crystal; symmetry; theory; crystal density [g/cc]; E_coh per atom [eV/atom]
GaMnLiAs₂; Pmmn, no. 59; r²SCAN+rVV10; 4.65; 3.23